Ag2CuFeO4 (#10) / r²SCAN+U / root-mean-square displacement of Ag along one axis at 298 K 0.092 Å / root-mean-square displacement of Cu along one axis at 298 K 0.069 Å / root-mean-square displacement of Fe along one axis at 298 K 0.076 Å / root-mean-square displacement of O along one axis at 298 K 0.080 Å
HgMgP4Si2 (#82) / r²SCAN / root-mean-square displacement of Mg along one axis at 298 K 0.107 Å / root-mean-square displacement of Hg along one axis at 298 K 0.121 Å / root-mean-square displacement of Si along one axis at 298 K 0.082 Å / root-mean-square displacement of P along one axis at 298 K 0.088 Å
YNiGe3 (Cmmm) / r²SCAN / root-mean-square displacement of Y along one axis at 298 K 0.076 Å / root-mean-square displacement of Ni along one axis at 298 K 0.076 Å / root-mean-square displacement of Ge along one axis at 298 K 0.086 Å
skippenite (Bi2Se2Te) / r²SCAN+rVV10 / root-mean-square displacement of Bi along one axis at 298 K 0.119 Å / root-mean-square displacement of Te along one axis at 298 K 0.105 Å / root-mean-square displacement of Se along one axis at 298 K 0.113 Å
Al3Fe2O12Y3 garnet / r²SCAN+U / root-mean-square displacement of Y along one axis at 298 K 0.063 Å / root-mean-square displacement of Fe along one axis at 298 K 0.061 Å / root-mean-square displacement of Al along one axis at 298 K 0.060 Å / root-mean-square displacement of O along one axis at 298 K 0.070 Å
Rh2Si (#62) / r²SCAN / root-mean-square displacement of Rh along one axis at 298 K 0.066 Å / root-mean-square displacement of Si along one axis at 298 K 0.074 Å
GePtS2Se (#12) / r²SCAN+rVV10 / root-mean-square displacement of Pt along one axis at 298 K 0.100 Å / root-mean-square displacement of Ge along one axis at 298 K 0.108 Å / root-mean-square displacement of Se along one axis at 298 K 0.106 Å / root-mean-square displacement of S along one axis at 298 K 0.115 Å
CdCo2F6 (#162) / r²SCAN+U / root-mean-square displacement of Cd along one axis at 298 K 0.087 Å / root-mean-square displacement of Co along one axis at 298 K 0.091 Å / root-mean-square displacement of F along one axis at 298 K 0.114 Å
Li2SrTa2O7 (Cmcm) / r²SCAN / root-mean-square displacement of Li along one axis at 298 K 0.121 Å / root-mean-square displacement of Sr along one axis at 298 K 0.081 Å / root-mean-square displacement of Ta along one axis at 298 K 0.057 Å / root-mean-square displacement of O along one axis at 298 K 0.087 Å
NOTe2Y3 (#62) / r²SCAN / root-mean-square displacement of Y along one axis at 298 K 0.084 Å / root-mean-square displacement of O along one axis at 298 K 0.085 Å / root-mean-square displacement of N along one axis at 298 K 0.085 Å / root-mean-square displacement of Te along one axis at 298 K 0.096 Å
AsLaSeSr (#160) / r²SCAN+rVV10 / root-mean-square displacement of Sr along one axis at 298 K 0.093 Å / root-mean-square displacement of La along one axis at 298 K 0.084 Å / root-mean-square displacement of As along one axis at 298 K 0.088 Å / root-mean-square displacement of Se along one axis at 298 K 0.093 Å
Na2NiV2O4F6·2H2O (#14) / r²SCAN+U / root-mean-square displacement of Na along one axis at 298 K 0.129 Å / root-mean-square displacement of Ni along one axis at 298 K 0.090 Å / root-mean-square displacement of V along one axis at 298 K 0.085 Å / root-mean-square displacement of O along one axis at 298 K 0.118 Å / root-mean-square displacement of H along one axis at 298 K 0.220 Å / root-mean-square displacement of F along one axis at 298 K 0.115 Å
CaRh2Sn (Fm-3m) / r²SCAN / root-mean-square displacement of Ca along one axis at 298 K 0.075 Å / root-mean-square displacement of Rh along one axis at 298 K 0.078 Å / root-mean-square displacement of Sn along one axis at 298 K 0.071 Å
CsCl-type LiAg (Pm-3m) / r²SCAN / root-mean-square displacement of Li along one axis at 298 K 0.174 Å / root-mean-square displacement of Ag along one axis at 298 K 0.170 Å
CoGe2MgO6 (#2) / r²SCAN+U / root-mean-square displacement of Mg along one axis at 298 K 0.076 Å / root-mean-square displacement of Co along one axis at 298 K 0.069 Å / root-mean-square displacement of Ge along one axis at 298 K 0.062 Å / root-mean-square displacement of O along one axis at 298 K 0.077 Å
CaS3Zr (#62) / r²SCAN / root-mean-square displacement of Ca along one axis at 298 K 0.106 Å / root-mean-square displacement of Zr along one axis at 298 K 0.081 Å / root-mean-square displacement of S along one axis at 298 K 0.087 Å